According to DFT-PBEsol, VRh (space group P4/mmm) (remark: without LO-TO splitting) has a highest phonon wavenumber at q = 0 (without LO–TO splitting) of 256 1/cm.
At the hybrid DFT (HSE06) level, tetragonal Ni6SiGa (space group P4/mmm) shows a spin polarization P close to the Fermi level of 89.32 % and a largest atomic spin magnetic moment of 0.647 μB.
At the hybrid DFT (HSE06) level, HgAl2Se2 (space group R-3m) (on the lattice of HgGa2Se2) shows a calculated band gap of 2.05 eV.
At the DFT (r2SCAN) level, In3AlN3P (space group P3m1) shows a lattice parameter along the a axis of 3.560 Å, a lattice parameter c of 11.93 Å, a theoretical density of 5.635 g/cm3 and a mean nearest-neighbor separation of 2.118 Å.